Ir(111)-(2×2) with 0.25 ML of O in fcc sites, C atom (in C4H10Al; bonded to 2 H, C and Al, and to Ir of the surface) of reacted AlEt3 (split into C4H10Al (on Ir and O) and C2H5 (on O)), coverage = 0.98/nm2 / r2SCAN ΔSCF on r2SCAN+rVV10 geometries (remark: its lab check passed, but had no case like this; other products may be lower) / C 1s core-level binding energy relative to E_F (calibrated against one experimental peak) 283.74 eV
dehydrated amorphous SiO2 surface exposing strained silicon atoms and bearing 1.4 free OH groups per square nanometer, C atom (bonded to 2 H, C and N; one of 2 alike) of intact adsorbed trimethyl(pyrrolidino)silane, coverage = 0.69/nm2 / HSE06 ΔSCF on r2SCAN+rVV10 geometries (remark: its lab check passed, but had no case like this; one small patch, and a learned potential made the glass; the surface is metastable, as it has a lower form) / C 1s XPS peak position on a binding-energy scale zeroed at the adsorbate-free surface's vacuum level and calibrated with one measured line 291.88 eV
bare Mo(110) surface, C atom (bonded to H and 2 C, and to Mo of the surface; C-C 1.43 to 1.45 Å, C-surface Mo 2.20 Å; one of 2 alike) of intact adsorbed pyridine, coverage = 0.89/nm2 / r2SCAN ΔSCF on r2SCAN+rVV10 geometries (remark: its lab check passed, but had no case like this) / C 1s core-level binding energy relative to E_F (calibrated against one experimental peak) 283.98 eV
bare monoclinic HfO2(001), C atom (bonded to 3 H and C) of intact adsorbed EtSH, coverage 0.95 per nm² / HSE06 ΔSCF on r2SCAN+rVV10 geometries (remark: its lab check passed, but had no case like this; the surface is metastable, as it has a lower form; at best metastable, as a reacted form is lower) / C 1s XPS peak position on a binding-energy scale zeroed at the adsorbate-free surface's vacuum level and calibrated with one measured line 290.77 eV
a-Al2O3 functionalized with OH at 7.2 groups/nm², C atom (bonded to H and 2 C) of intact adsorbed acetylacetone (enol), coverage = 0.90/nm2 / PBEsol ΔSCF on r2SCAN+rVV10 geometries (remark: one small patch, and a learned potential made the glass; the surface is metastable, as it has a lower form) / C 1s XPS peak position on a binding-energy scale zeroed at the adsorbate-free surface's vacuum level and calibrated with one measured line 290.43 eV
pristine (001) facet of C54-type TiSi2, C atom (bonded to H and 2 C, and to Ti of the surface; one of 3 alike) of intact adsorbed Pt(MeCp)Me3, coverage = 0.64/nm2 / r2SCAN ΔSCF on r2SCAN+rVV10 geometries (remark: its lab check passed, but had no case like this; the thin slab distorts; the surface is metastable, as it has a lower form; partly dissociated, with a bond stretched by over 18%; at best metastable, as a reacted form is lower) / C 1s core-level binding energy relative to E_F (calibrated against one experimental peak) 284.41 eV
partially F-terminated AlN(0001) (three F to every four top Al atoms), C atom (in C2H6Al; bonded to 3 H and Al, and to Al of the surface) of reacted AlMe2Cl (split into C2H6Al (on Al and F) and Cl (on Al)), coverage = 1.00/nm2 / HSE06 ΔSCF on r2SCAN+rVV10 geometries (remark: its lab check passed, but had no case like this; the slab has an unscreened polarization field; the slab's own field lowers the top's lines by roughly 0.55 eV against the substrate's; other products may be lower) / C 1s XPS peak position on a binding-energy scale zeroed at the adsorbate-free surface's vacuum level and calibrated with one measured line 290.48 eV
clean cubic TaN(100) in a distorted geometry, C atom (bonded to N and 2 C) of intact adsorbed aniline, coverage = 0.65/nm2 / RPBE ΔSCF on r2SCAN+rVV10 geometries (remark: its lab check passed, but had no case like this; the thin slab distorts; the surface is metastable, as it has a lower form; the slab is probably too thin, so it may be 0.4 eV off) / C 1s core-level binding energy relative to E_F (calibrated against one experimental peak) 285.56 eV